First-principles data

Q: What does DD-r2SCAN + one-dimensional multiphonon theory with HSE06 coupling give for a Ru<sub>Ti</sub> center in rutile titanium dioxide (P4<sub>2</sub>/mnm, no. 136) (total spin moment of 3 μB in the +1 charge state and 2 μB in the 0 charge state, with a metastable structure in the +1 charge state) (remark: depends on the cell's size; the host also self-traps holes; other routes probably dominate; such values missed their lab check badly, and real capture can be far faster)?
A: The direct multiphonon capture cross-section at 300 K (hole capture at charge 0) is 2.1e-21 cm².

Task: estimate the PBEsol on r2SCAN geometries result for palladium diffusion by exchange with a vacancy in orthorhombic TiSi<sub>2</sub> (titanium disilicide) (Cmcm, no. 63) (on the Ti site, paired with a V_Ti, axes a < c < b) (remark: not checked against measurements).
Answer: solute-vacancy binding energy (positive if they attract) 0.26 eV

Task: estimate the r2SCAN on r2SCAN+rVV10 geometries result for a C atom (in C2H3O2; bonded to 2 O and C) of reacted acetic acid (split into C2H3O2 (on Zr) and H (on O)) on hydroxylated monoclinic ZrO2(001), with 7.5 bridging OH per nm² (coverage 0.93 per nm²) (remark: other products may be lower).
Answer: Bader charge of C (ground state) 1.64 e

Q: What does optB88-vdW//rev-vdW-DF2 give for CC(O)O* dissociation into CO<sub>2</sub>* and C* on Ru(10-15) with 14.8 preadsorbed O atoms per nm² (lateral cell area: 1.35 nm²) (remark: the same calculation in rev-vdW-DF2 missed its lab check on clean surfaces' barriers; the layer rearranges into a higher form than its reference, and a lower one may exist; the search may have missed a lower arrangement of the layer; it binds differently on the clean surface)?
A: The energy of the transition state less that on the clean surface, both relative to the gas is 3.11 eV.

Q: What does PBE0-D3(BJ)/SMD//B3LYP-D4 give for aqueous H<sub>2</sub>SO<sub>5</sub> oxidation of the Si-C bond in a Si(OH)<sub>2</sub>F-CH<sub>3</sub> cluster representing low-k SiCOH (multi-step oxidation pathway, 3 extra explicit waters, 1 mol L⁻¹ pre-associated etchant) (remark: this method missed its lab check)?
A: The Gibbs energy of the reactant complex relative to the separated reactants (25 °C) is 9.2 kJ/mol, the Gibbs energy of the intermediate relative to the separated reactants (adduct, 25 °C) is 65.3 kJ/mol, the Gibbs energy of the second transition state relative to the separated reactants (C-O forms, Si-C breaks, O-O breaks and H transfer, 25 °C) is 125.6 kJ/mol and the Gibbs energy of the product complex relative to the separated reactants (25 °C) is -317.7 kJ/mol.

Task: estimate the CCSD(T)//ωB97X-D3(BJ) result for the gas-phase dissociation NbEtF4 → NbEtF3 + F (remark: not checked against measurements).
Answer: bond dissociation energy at 0 K 5.42 eV

Q: What does r2SCAN+rVV10 give for a free-standing (001) slab of polar orthorhombic (Pca21) Hf<sub>0.5</sub>Zr<sub>0.5</sub>O<sub>2</sub> with 6 cation layers (polar axis c, Hf and Zr in alternate planes, 1×2 cell, with 2 × (OH⁻ added on the positive face and H⁺ added on the negative face), doped with 1 Ce for Hf per 53 Å² cell, dopants in the outermost cation layer at the polarization's negative face) (remark: not checked against measurements)?
A: The solution energy (taking up fluorite CeO2 and giving off monoclinic HfO2) is -0.488 eV per Ce.

Task: estimate the r2SCAN+rVV10 result for the reaction Ga-O + H2S → Ga-SH + H-O of one molecule with one Ga-O bond in amorphous-phase Ga<sub>2</sub>O<sub>3</sub> (product structure from scission of a representative 1.85 Å bond in a 126° Ga–O–Ga bridge, target Ga originally bound to 5 O, departing O to 2 Ga) (remark: a learned potential made the glass; other bonds change too; the attacked bond doesn't fully break).
Answer: Bader charge of the attacked Ga 1.98 e, Bader charge of the leaving O -1.30 e, Bader charge of the molecule's S -0.48 e and Bader charge of the transferred H 0.66 e

Task: estimate the rev-vdW-DF2 result for an adatom of Pt on free-standing monolayer 1T-HfSe2 (remark: such values missed their lab check).
Answer: transition level above valence band (0/-1) 0.65 eV, transition level below conduction band (0/-1) -0.08 eV and transition level relative to the vacuum level (0/-1) -5.04 eV

Q: What does rev-vdW-DF2//r2SCAN+rVV10 give for the reaction O-H* + O-SnCl3* → (O)2SnCl2* + HCl (later ligand exchange; following O-H* + SnCl4 → O-SnCl3* + HCl; the grafted Sn is bonded to one O and one OH of the surface) on amorphous SiO<sub>2</sub> with an areal OH density of 4.1 groups/nm² (lateral cell area of 1.45 nm²) (remark: not checked against measurements; one patch of a glass that a learned potential made)?
A: The reaction energy (to the separated products) is 0.82 eV, the reaction energy (to the adsorbed products, before desorption) is 0.45 eV and the desorption energy of the gaseous product is 0.37 eV.

Q: What does DFT (PBEsol) give for the solute element Ag at the (111)-oriented free surface of cubic Co (cobalt) (Fm-3m, no. 225) (substitutional Ag in the topmost Co layer midway between close-packed steps (type B, triangular microfacet), Ag–Ag spacing 7.3 Å in the step direction, unreconstructed vicinal (332) with 11.3 Å terraces)?
A: The magnetic moment of Ag is 0.0 μB.

Q: What does LC-ωPBE-D3(BJ)/SMD//B3LYP-D4 with no outer waters give for the aqueous conversion of [Zn(C6H15NO3)(H2O)2]²⁺ (distorted octahedral, singlet, ligand bound by 3 alcohol OH and 1 amine N, protonated at coordinated alcohol O ×3) to [Zn(C6H15NO3)(H2O)]²⁺ (trigonal bipyramidal, singlet, ligand bound by 3 alcohol OH and 1 amine N, protonated at coordinated alcohol O ×3) (balanced by liquid water; ligand, in any protonation state: triethanolamine) (remark: not checked against measurements)?
A: The standard Gibbs energy change at 25 °C is 0.2 kJ/mol.